Simulation summary

slab of GaN(0001) passivated with NH2 on ¾ of its uppermost Ga atoms and NH3 on the remaining ¼, after one-for-one replacement of NH2 by Cl to a coverage of 1.0 Cl/nm², 1.05 nm² cell by r2SCAN+rVV10 (remark: from a provisional projection; the polar slab has an unscreened field) -> ICOHP(Cl-Ga), mean for added Cl bonded to 1 Ga -5.13 eV, ICOBI_avg (Cl–Ga) for added Cl with 1 Cl–Ga bonds 0.63
GaAs(110) + 3.0 Cl/nm² (adsorbed on the bare surface), 1.35 nm² cell by r2SCAN+rVV10 (remark: a rebuilt layer, which a real surface needn't reach; from a provisional projection) -> ICOHP(Cl-Ga), mean for added Cl bonded to 1 Ga -6.74 eV, ICOBI_avg (Cl–Ga) for added Cl with 1 Cl–Ga bonds 0.92